Calculated properties

At the rMGGAC level, ordered Ga0.5Al0.5N (space group Pmmn) (remark: doubtful: the run may have ended in a false, metastable or unconverged electronic or spin state) shows a computed band gap of 3.72 eV. At the HSE06 level, Rb2PtS2 (space group Immm) (at the lattice parameters of K2PtS2) shows a computed band gap of 2.47 eV. At the rMS-RPBEl level, Ga2NAs (space group P3m1) ((0001) in-plane biaxial strain of -0.5%) shows a computed band gap of 0.00 eV. At the PBEsol level, AlB2As3 (space group I-4m2) (at 10 GPa) shows a computed band gap of 0.28 eV.